formula & space group & case & method & remark & result \\
\hline
Li₂CaZrAs₄ & P4mm & - & SCAN & doubtful: it includes the strain energy of another functional's geometry & heat of formation -0.93 eV/atom \\
Sr2AlGeAs & P21/m & - & GGA-PBEsol & - & heat of formation -0.69 eV/atom \\
tetragonal strontium hafnate & I4/mcm & Lu_Sr, 1 in 6 & r2SCAN meta-GGA & doubtful: the cell's symmetry or starting geometry may have kept it from a lower structure & substitutional energy 2.61 eV \\
magnesium selenate (MgSeO₄) & Pnma & Ba_Mg, 1 in 8 & r2SCAN+D3(BJ)-ATM & doubtful: the cell isn't fully relaxed & substitutional energy 0.40 eV \\
Na2ZnSnSSe3 & Cm & - & GGA-PBEsol & - & volume per atom 24.8 Å³ per atom \\
HfZrMoRh & P4mm & neutral Mo-on-Rh antisite, 32-atom cell, from the pure elements & PET-OMAD-S (machine-learned potential) & - & formation energy 2.13 eV \\
Ba₃Al₂GeSi & - & (100) slab, about 11 Å thick (on the ordered crystal's own axes), with Cd for the outermost Al & vdW-DF2 & - & work function 2.46 eV \\
AuGa & Pnma & (110)-oriented surface, 9.3 Å film & GGA-PBEsol & - & work function 4.43 eV \\
MgSc₆Cu₅ & Cmmm & (010)-oriented surface, 6.9 Å film & GGA-PBEsol & doubtful & electronic density of states near the Fermi level (within about 0.2 eV) 1.042 states/eV per atom \\
BaZn₂Si₂ & I4/mmm & (100)-oriented surface, 4.4 Å film & DFT-LDA & - & work function 3.32 eV \\
Mg₂AuAg & P4/mmm & neutral Nᵢ, 32-atom cell, from the pure elements & HSE06 hybrid DFT & doubtful: it includes the strain energy of another functional's geometry & formation energy 1.19 eV \\
ordered In₀.₄Ga₀.₄Al₀.₂N & C2 & - & PET-OMat-S (machine-learned potential) & - & heat of formation -0.45 eV/atom \\
ZrPt₅Sb & P4/mmm & Sc_Zr, 1 in 4 & r2SCAN meta-GGA & - & electronic density of states near the Fermi level (within about 0.4 eV) 0.377 states/eV per atom \\
TiPo & P63/mmc & (11-20) surface, 5.6 Å film & r2SCAN meta-GGA & - & average nearest-neighbor distance 2.758 Å; slab thickness between the outermost nuclei 4.306 Å; closest atom–atom distance 2.688 Å \\
Sc₂CF₂ MXene & - & - & HSE06 hybrid DFT & - & unit-cell parameter a 3.275 Å; c-axis length 7.163 Å; density ρ 3.493 g cm⁻³; average nearest-neighbor distance 2.212 Å; average distance from Sc to its 6 nearest neighbors 2.234 Å \\
CrAlF₆ & R3̄ & (112̄0)-oriented surface, 7.4 Å film & r2SCAN meta-GGA & - & surface energy per unit area 1.09 J/m^2 \\
inverse Heusler Mn₂CoSb & - & (110)-oriented surface, 4.2 Å film & HSE03 & - & theoretical band-gap energy 0.00 eV \\
In₅GaSe₄S₂ & P3m1 & - & DD-r2SCANH & - & theoretical largest gap near E_F 1.603 eV; theoretical occupied-unoccupied gap 1.603 eV \\
cesium tetrafluoroarsenate(III) (CsAsF₄) & C2 & (100)-oriented surface, 15.2 Å film & HSEsol+SOC & - & theoretical band-gap energy 6.18 eV \\
TiMo4S8Se2 & - & neutral S vacancy (site 2 of 8) in a sheet, 30-atom cell & HISS+SOC & - & theoretical occupied-unoccupied gap 0.152 eV \\
strontium thioaluminate (SrAl₂S₄) & I422 & - & HSE06 hybrid DFT & - & heat of formation -1.59 eV/atom \\
Ca₅Zn₄Ga & P4/mmm & (101)-oriented surface, 10.6 Å film & N12 & doubtful: it includes the strain energy of another functional's geometry & surface energy per unit area 0.91 J/m^2 \\
CaBiS₂Br & C2/m & (010)-oriented surface, 4.0 Å film & GGA-PBEsol & - & electron affinity 3.74 eV \\
YTiF6 & Fm-3m & (001) surface, 8.2 Å film & HSE06 hybrid DFT & - & VBM depth below vacuum 6.23 eV \\